1. Mo2VSe2Te4 in P3m1: TM calculated gap between filled and empty levels 0.000 eV
2. In6AlPSb6 in P1: LDA calculated gap between filled and empty levels 0.020 eV
3. TaTe<sub>4</sub> in Cccm, Co substituting for Ta, 1/8 substitution: r2SCAN (remark: doubtful: the moment doesn't fit the electron count, so bands are partly filled on this k-mesh) calculated gap between filled and empty levels 0.000 eV
4. USb<sub>2</sub>O<sub>6</sub> in C2/m, neutral O vacancy defect (next to 1 Sb), 36-atom host supercell: DD-r²SCANH calculated gap between filled and empty levels 1.631 eV
5. Zn<sub>2</sub>SiO<sub>4</sub>-V, Ga substituting for Si, 1/4 substitution: r²SCAN+rVV10 calculated gap between filled and empty levels 0.000 eV
6. CaMgGe in Pnma, P substituting for Ge, 1 in 8: LDA calculated gap between filled and empty levels 0.000 eV
7. Ta<sub>2</sub>Ru<sub>3</sub>Si<sub>2</sub> in R3m, neutral Si vacancy defect (11-fold site), 28-atom host supercell: HSE06 calculated gap between filled and empty levels 0.000 eV
8. PbSnS<sub>2</sub> in P1, Ge substituting for Sn (site 3 of 3), 1/6 substitution: LDA calculated gap between filled and empty levels 0.066 eV
9. KNa<sub>2</sub>AsS<sub>4</sub> in I-42m, neutral As on the Na site, 32-atom host supercell: HSE06 calculated gap between filled and empty levels 1.489 eV
10. Cs2NaAsBr6 in Fm-3m, neutral Cu interstitial, 30-atom cell: DSH calculated gap between filled and empty levels 3.219 eV, net spin moment of the cell 1 μB, largest spin moment on one atom 0.759 μB
11. monoclinic Ga<sub>2</sub>S<sub>3</sub>, Ge substituting for S (site 1 of 3), 1/24 substitution: r2SCAN (remark: doubtful: two programs disagree under PBEsol) calculated gap between filled and empty levels 0.815 eV
12. NaSrGaF<sub>6</sub> in P312, O substituting for F, 5.56% O substitution: PBEsol calculated gap between filled and empty levels 0.807 eV
13. Tl<sub>3</sub>TeO<sub>3</sub>F<sub>3</sub> in R3, Zn substituting for Tl (next to 3 F and 3 O), 1/9 substitution: HSE06 calculated gap between filled and empty levels 1.280 eV, net spin moment of the cell 1 μB, largest spin moment on one atom 0.286 μB
14. Ge in P-3m1: GFN1-xTB (tight binding) calculated gap between filled and empty levels 0.000 eV
15. ordered Hf<sub>0.8</sub>Zr<sub>0.2</sub>S<sub>1.6</sub>Te<sub>0.4</sub>, neutral Zr on the Hf site (5-fold site) in a sheet, 30-atom host supercell: PBEsol calculated gap between filled and empty levels 0.000 eV
16. wolframite-type MgMoO4 in P2/c, Mn substituting for Mo, 1 in 4: B3LYP calculated gap between filled and empty levels 2.125 eV, net spin moment of the cell 1 μB, largest spin moment on one atom 1.642 μB
17. AgZn2GaSe4 in Pm, Ge substituting for Ga, 1 in 4: r²SCAN50 calculated gap between filled and empty levels 2.307 eV, net spin moment of the cell 1 μB, largest spin moment on one atom 0.176 μB
18. monoclinic AlNbO<sub>4</sub> in C2/m, Ir substituting for Nb, 25% Ir substitution: MS2 calculated gap between filled and empty levels 0.707 eV
19. RbAuI4O12 in C2, Mo substituting for I (site 1 of 2), 1 in 8: HISS calculated gap between filled and empty levels 2.081 eV, net spin moment of the cell 1 μB, largest spin moment on one atom 0.552 μB
20. Sr<sub>6</sub>Sn<sub>2</sub>O in P2<sub>1</sub>/c: TM calculated gap between filled and empty levels 0.037 eV
21. ordered InP<sub>0.375</sub>As<sub>0.625</sub> in P3m1, neutral As vacancy defect (site 2 of 5), 48-atom host supercell: OFR2 calculated gap between filled and empty levels 0.000 eV
22. ScAgSe<sub>2</sub> in P-3m1, Ti substituting for Sc, 1/9 substitution: PBEsol (remark: doubtful: the moment doesn't fit the electron count, so bands are partly filled on this k-mesh) calculated gap between filled and empty levels 0.000 eV
23. ordered GaAs<sub>0.75</sub>Sb<sub>0.25</sub> in Cm: r²SCAN+D3(BJ)-ATM calculated gap between filled and empty levels 0.000 eV
24. CaSb15Te12 in R3m: LDA calculated gap between filled and empty levels 0.000 eV
25. K<sub>3</sub>AuSn<sub>4</sub> in Pmmn, Bi substituting for Sn (site 2 of 2), 1/16 substitution: HSE06 calculated gap between filled and empty levels 0.000 eV
26. ordered In<sub>0.5</sub>Ga<sub>0.25</sub>Al<sub>0.25</sub>Sb in Pm, neutral In vacancy defect (site 3 of 4), 32-atom host supercell: PBEsol calculated gap between filled and empty levels 0.000 eV
27. alpha-PbO, In substituting for Pb, 1/16 substitution: LDA calculated gap between filled and empty levels 0.276 eV
28. Tl<sub>2</sub>GeS<sub>3</sub> in P-1, Nb substituting for Ge, 1/6 substitution: vdW-DF calculated gap between filled and empty levels 0.456 eV
29. ordered Cs<sub>1.5</sub>Rb<sub>0.5</sub>CdPb in Pm, Al substituting for Pb (8-fold site), 1/8 substitution: PBEsol calculated gap between filled and empty levels 0.120 eV
30. Hf2Pt in Fd-3m, Ti substituting for Hf (14-fold site), 1 in 16: r2SCAN calculated gap between filled and empty levels 0.037 eV
31. ordered Cd<sub>0.5</sub>Hg<sub>0.125</sub>Zn<sub>0.375</sub>Se in P3m1, Sb substituting for Se (site 4 of 8), 1/24 substitution: HSE06 calculated gap between filled and empty levels 0.000 eV
32. InN, Hf substituting for In, 1/18 substitution: PBEsol calculated gap between filled and empty levels 0.000 eV